Lu2Pt (space group Pnma), r2SCAN structure, axes b < a < c by PBEsol + Boltzmann transport with a constant mean free path (remark: the same calculation in r2SCAN missed its lab check; a component's sign depends on the scattering that is assumed; so anisotropic that a polycrystal's value can lie far from the mean) → ordinary R_H (B ∥ a, B → 0, 295 K) -0.561 ×10⁻¹⁰ m³/C, normal Hall coefficient at 295 K (low field along b, negative for n-type conduction) -0.459 ×10⁻¹⁰ m³/C, normal Hall coefficient at 295 K in a weak magnetic field parallel to c (negative for n-type conduction) 0.389 ×10⁻¹⁰ m³/C, direction-averaged ordinary low-field Hall coefficient R_H at 295 K (negative for electrons) -0.210 ×10⁻¹⁰ m³/C
tetragonal silver(II) oxide (space group P42/mmc, No. 131), r2SCAN structure by r²SCAN+SOC + Boltzmann transport with a constant relaxation time (remark: the same calculation in r2SCAN missed its lab check on Hall coefficients for a constant mean free path) → ordinary R_H (B ∥ a, B → 0, 295 K) -3.44 ×10⁻¹⁰ m³/C, normal Hall coefficient at 295 K in a weak magnetic field parallel to c (negative for n-type conduction) 1.17 ×10⁻¹⁰ m³/C, direction-averaged ordinary low-field Hall coefficient R_H at 295 K (negative for electrons) -1.90 ×10⁻¹⁰ m³/C
tetragonal In2Pd8Se (space group P4/mmm, No. 123), r2SCAN structure by PBEsol + Boltzmann transport with a constant relaxation time (remark: the same calculation in r2SCAN missed its lab check on Hall coefficients for a constant mean free path) → ordinary R_H (B ∥ a, B → 0, 295 K) 2.99 ×10⁻¹⁰ m³/C, normal Hall coefficient at 295 K in a weak magnetic field parallel to c (negative for n-type conduction) 4.97 ×10⁻¹⁰ m³/C, direction-averaged ordinary low-field Hall coefficient R_H at 295 K (negative for electrons) 3.65 ×10⁻¹⁰ m³/C
hexagonal CuLi2As (space group P63/mmc, No. 194), r2SCAN structure by LAK + Boltzmann transport with a constant relaxation time (remark: the same calculation in r2SCAN missed its lab check on Hall coefficients for a constant mean free path; so anisotropic that a polycrystal's value can lie far from the mean) → ordinary R_H (B ∥ a, B → 0, 295 K) -60.7 ×10⁻¹⁰ m³/C, normal Hall coefficient at 295 K in a weak magnetic field parallel to c (negative for n-type conduction) 26.2 ×10⁻¹⁰ m³/C, direction-averaged ordinary low-field Hall coefficient R_H at 295 K (negative for electrons) -31.8 ×10⁻¹⁰ m³/C
LaRu2As2 (space group I4/mmm), r2SCAN structure by r²SCAN+SOC + Boltzmann transport with a constant relaxation time (remark: the same calculation in r2SCAN missed its lab check on Hall coefficients for a constant mean free path; so anisotropic that a polycrystal's value can lie far from the mean) → ordinary R_H (B ∥ a, B → 0, 295 K) 2.35 ×10⁻¹⁰ m³/C, normal Hall coefficient at 295 K in a weak magnetic field parallel to c (negative for n-type conduction) -4.90 ×10⁻¹⁰ m³/C, direction-averaged ordinary low-field Hall coefficient R_H at 295 K (negative for electrons) -0.069 ×10⁻¹⁰ m³/C
CsCl-type PdCa (space group Pm-3m, No. 221), r2SCAN structure by PBEsol + Boltzmann transport with a constant relaxation time (remark: the same calculation in r2SCAN missed its lab check on Hall coefficients for a constant mean free path) → normal Hall coefficient at 295 K (low field, negative for n-type conduction) -4.22 ×10⁻¹⁰ m³/C
orthorhombic SnSr (space group Cmcm, No. 63), r2SCAN structure, axes c < a < b by PBEsol + Boltzmann transport with a constant mean free path (remark: the same calculation in r2SCAN missed its lab check; the mean Hall coefficient's sign depends on the scattering that is assumed; so anisotropic that a polycrystal's value can lie far from the mean) → ordinary R_H (B ∥ a, B → 0, 295 K) -17.8 ×10⁻¹⁰ m³/C, normal Hall coefficient at 295 K (low field along b, negative for n-type conduction) 6.37 ×10⁻¹⁰ m³/C, normal Hall coefficient at 295 K in a weak magnetic field parallel to c (negative for n-type conduction) -3.82 ×10⁻¹⁰ m³/C, direction-averaged ordinary low-field Hall coefficient R_H at 295 K (negative for electrons) -5.09 ×10⁻¹⁰ m³/C
hexagonal CuYSi (space group P63/mmc, No. 194), r2SCAN structure by PBEsol + Boltzmann transport with a constant mean free path (remark: the same calculation in r2SCAN missed its lab check; the mean Hall coefficient's sign depends on the scattering that is assumed) → ordinary R_H (B ∥ a, B → 0, 295 K) -2.45 ×10⁻¹⁰ m³/C, normal Hall coefficient at 295 K in a weak magnetic field parallel to c (negative for n-type conduction) -4.61 ×10⁻¹⁰ m³/C, direction-averaged ordinary low-field Hall coefficient R_H at 295 K (negative for electrons) -3.17 ×10⁻¹⁰ m³/C